Calculated properties

Compound & Symmetry & System & Method & Remark & Result \\
\hline
BaCu6SeTe6 & P2 & point defect Bi_Te (site 2 of 4), 16.7% Bi-doped & DFT (PBEsol) & - & calculated gap between the highest occupied and lowest unoccupied levels 0.000 eV \\
CdSn5Te6 & C2/m & neutral point defect Cd_i, 36-atom simulation cell, with respect to the elemental phases & DFT (PBEsol) & doubtful & energy of formation 1.44 eV \\